Calculated properties

Within PBEsol, Mg₄Ag₃Au (Im-3m) is found to have a DOS near E_F (about ±0.4 eV) of 0.288 states/eV per atom, a Γ-point frequency of the computational cell's topmost phonon branch of 259.7 1/cm and an excess enthalpy over a mechanical mixture of Pm-3m MgAu and Pm-3m MgAg of -4.113 meV per atom. Within revPBE, Al-site Hg (next to 2 Ag, 6 Al and 4 Ta) in Ta₂AgAl₅ (P4/mmm) (1 in 20) is found to have a DOS near E_F (about ±0.4 eV) of 0.538 states/eV per atom. TiMoTe4 (P-6m2) was studied in rVV10, where its DOS near E_F (about ±0.4 eV) equals 0.428 states/eV per atom. Within r2SCAN, Ge-site Bi (next to 1 Ge and 3 Sn) in ordered Sn₀.₂₅Ge₀.₇₅ (R3m) (1 in 21) is found to have a DOS near E_F (about ±0.4 eV) of 0.132 states/eV per atom. D8m pentamolybdenum trisilicide was studied in PBE, where its DOS near E_F (about ±0.4 eV) equals 0.626 states/eV per atom. Within PBEsol, a neutral Bi-site vacancy in Laves phase CsBi₂ (Fd-3m) (24-atom cell) (remark: doubtful) is found to have a DOS near E_F (about ±0.4 eV) of 0.369 states/eV per atom. Within PBEsol, an IrPtSi₂(100) slab (Pmn2₁) (5.3 Å film) is found to have a DOS near E_F (about ±0.4 eV) of 0.427 states/eV per atom. TaPbSe2 (P-6m2) was studied in MS2 (remark: doubtful), where its DOS near E_F (about ±0.4 eV) equals 0.371 states/eV per atom.